Calculated properties

| Compound | Symmetry | System | Method | Remark | Work function [eV] |
|---|---|---|---|---|---|
| Si3CSn2 | Cm | (010) surface, 5.8 Å film | r²SCAN+SOC | - | 4.93 |
| Sr3Al2Ge2 | Immm | (010) surface, 9.6 Å film | r²SCAN+rVV10 | - | 3.34 |
| (001)-oriented RhBiSe surface | P213 | 9.4-Å-thick slab | PBEsol | - | 4.63 |
| (010)-oriented Fe2Pt2Pd5 surface | C2/m | 7.6-Å-thick slab | HISS | doubtful: the cells may be in different spin or electronic states, so their differences needn't come from the stated change | 4.94 |
| BaYZn2Ge2 | - | (11-20) film, about 8 Å thick (on the ordered crystal's own axes) | BEEF-vdW | - | 3.56 |
| (111)-oriented Pd2P surface | Fm-3m | 16.3-Å-thick slab | r²SCAN+D3(BJ)-ATM | - | 4.33 |
| (010)-oriented Ag2Al surface | Cm | 5.8-Å-thick slab | PBEsol | - | 4.31 |
| (100)-oriented Ti2VO6 surface | Pnnm | 9.3-Å-thick slab | PBEsol | - | 5.06 |
| (010)-oriented V2Mo13 surface | P-1 | 12.7-Å-thick slab | r²SCAN+SOC | - | 4.05 |
| (11-20)-oriented Sc2InSe surface | R-3m | 7.3-Å-thick slab | PBEsol | - | 3.32 |
| BaMgAuZn | R3m | (11-20) surface, 9.4 Å film | r²SCAN+SOC | - | 3.08 |
| (10-10)-oriented K4ZnSb2 surface | R-3m | 6.9-Å-thick slab | LDA | - | 2.85 |
| (001)-oriented RhNi5Cu6 surface | P2/m | 18.4-Å-thick slab | PBEsol | - | 5.11 |
| (010)-oriented ZrNbNiP surface | P21/m | 8.9-Å-thick slab | r²SCAN+rVV10 | - | 3.87 |
| MnSi2 | I4/mmm | (001) surface, 11.0 Å film | PBEsol | - | 4.60 |
| (100)-oriented YbAu2Si2 surface | I4/mmm | 4.3-Å-thick slab | SG4 | doubtful | 4.16 |
| Ga8Te3Se5 | - | As substituting for Se (site 1 of 5) in a sheet, 20% As | LDA+SOC | doubtful | 5.45 |
| V2MoCr | Fm-3m | (110) surface, 6.3 Å film | PBEsol | - | 4.84 |
| La6GaSn2 | - | film, in (10-10) orientation,, thickness ≈ 7 Å, indices referred to the ordered cell, Sc substituted for the outermost La | PBEsol+SOC | - | 3.33 |
| (001)-oriented SrAgBi surface | P4/nmm | 15.0-Å-thick slab | r2SCAN | - | 2.41 |
| (110)-oriented HfAuCuIn surface | F-43m | 4.6-Å-thick slab | optB88-vdW | - | 4.51 |
| Co5Ga4Al | P4/mmm | (101) surface, 11.1 Å film | HSE06 | doubtful | 4.23 |
| (110)-oriented RuCoGaGe surface | F-43m | 4.2-Å-thick slab | AM05 | - | 4.60 |
| La2Ru2Al | Immm | (100) surface, 6.0 Å film | r²SCAN+SOC | - | 2.99 |
| NbCr | Pm-3m | (110) surface, 8.7 Å film | r2SCAN | - | 4.54 |
| (001)-oriented V3Mo surface | Cmcm | 8.6-Å-thick slab | HSE06 | - | 4.88 |
| (111)-oriented L12 Fe3Ni surface | - | 8.0-Å-thick slab | PBEsol | - | 5.10 |
| (10-10)-oriented Sc2C surface | P-3m1 | 5.7-Å-thick slab | HSE06 | - | 2.72 |
| PuSb2 | Cmce | (110) surface, 8.6 Å film | PBEsol | - | 3.77 |
| (100)-oriented AuIn8 surface | I4/mmm | 19.6-Å-thick slab | HISS | - | 3.96 |
| (010)-oriented Ti2Nb2CN3 surface | C2/m | 6.1-Å-thick slab | HSEsol | - | 3.49 |
| Co2PdNi2 | - | film, in (10-11) orientation,, thickness ≈ 9 Å, indices referred to the ordered cell, Ru substituted for the outermost Pd | AM05 | - | 4.38 |